Calculations on hcp Mg (#194) with PBE (remark: without LO-TO splitting) yield a top optical phonon of 261 cm⁻¹. In experiments on Mg (P63/mmc), the highest zone-centre phonon is 7.23 THz (hcp, 290 K, Γ3+ mode, from force-constant fit to measured phonon data).
Calculations on Ba2Zr2Ti3O12 (R-3) (+4.5% uniaxial strain along [11-20]) with PBEsol yield a lattice constant c of 28.05 Å, a density of 5.419 g/cm³, a mean distance to the nearest neighbour of 1.998 Å, a shortest distance from O to its first shell of neighbours of 1.849 Å, a longest distance from O to its first shell of neighbours of 2.297 Å and a mean transverse strain of -1.323 %.